{"formula": "Na4PtPd", "sg": "R-3m", "xc": "PET-OMat-S (machine-learned potential)", "C44 [GPa]": 8.02, "Poisson's ratio from the Hill-averaged bulk and shear moduli": 0.341, "aggregate compressional wave velocity V_P [km s⁻¹]": 2.773, "shear sound speed (polycrystalline) [km s⁻¹]": 1.363, "elastic Debye temperature θ_D [K]": 151.9}
{"formula": "BaSrIn4Sb4", "sg": "P-3m1", "xc": "PET-OMat-S (machine-learned potential)", "C44 [GPa]": 18.91}
{"formula": "Hg3Cd3SSe5", "sg": "P3m1, trigonal", "xc": "SevenNet-l3i5+D3(BJ) (machine-learned potential)", "C44 [GPa]": 9.64, "Poisson's ratio from the Hill-averaged bulk and shear moduli": 0.397, "aggregate compressional wave velocity V_P [km s⁻¹]": 3.136, "shear sound speed (polycrystalline) [km s⁻¹]": 1.295, "elastic Debye temperature θ_D [K]": 142.7}
{"formula": "NbGeO4", "sg": "I-4m2, tetragonal", "xc": "PET-OMAD-S (machine-learned potential)", "C44 [GPa]": 34.26, "Poisson's ratio from the Hill-averaged bulk and shear moduli": 0.346, "aggregate compressional wave velocity V_P [km s⁻¹]": 6.286, "shear sound speed (polycrystalline) [km s⁻¹]": 3.052, "elastic Debye temperature θ_D [K]": 443.1}
{"formula": "GaScO3", "sg": "Pm-3m, cubic", "xc": "optB88-vdW", "C44 [GPa]": 85.21, "Poisson's ratio from the Hill-averaged bulk and shear moduli": 0.281, "aggregate compressional wave velocity V_P [km s⁻¹]": 8.056, "shear sound speed (polycrystalline) [km s⁻¹]": 4.445, "elastic Debye temperature θ_D [K]": 665.8}
{"formula": "TaNbN2", "sg": "P-3m1", "xc": "MACE-MPA-0 (machine-learned potential)", "C44 [GPa]": 157.9, "Poisson's ratio from the Hill-averaged bulk and shear moduli": 0.280, "aggregate compressional wave velocity V_P [km s⁻¹]": 7.068, "shear sound speed (polycrystalline) [km s⁻¹]": 3.910, "elastic Debye temperature θ_D [K]": 586.3}
{"formula": "AlInPSb", "sg": "P3m1, trigonal", "xc": "PBEsol", "C44 [GPa]": 22.67, "Poisson's ratio from the Hill-averaged bulk and shear moduli": 0.289, "estimated Vickers hardness (empirical correlation) [GPa]": 4.359, "aggregate compressional wave velocity V_P [km s⁻¹]": 4.654, "shear sound speed (polycrystalline) [km s⁻¹]": 2.535, "elastic Debye temperature θ_D [K]": 279.9}
{"formula": "GaMn3N", "sg": "Pm-3m, cubic", "xc": "PBEsol", "C44 [GPa]": 127.0, "maximum spin magnetic moment on a single atom [μ_B]": 0.975, "Poisson's ratio from the Hill-averaged bulk and shear moduli": 0.259, "aggregate compressional wave velocity V_P [km s⁻¹]": 7.615, "shear sound speed (polycrystalline) [km s⁻¹]": 4.344, "elastic Debye temperature θ_D [K]": 659.7, "measured": "ordered moment = 2.34 μB (cubic, for Mn, 4.2 K)"}